Calculated properties

copper gold vanadium selenide Cu2AuVSe4 [P-42c, #112] by AMSET without the carriers' screening of phonons (r2SCAN's bands fitted to HSE06's, with spin-orbit coupling) => hole mobility at p = 10¹⁹ cm⁻³ and 600 K (AMSET) 41 cm2/V·s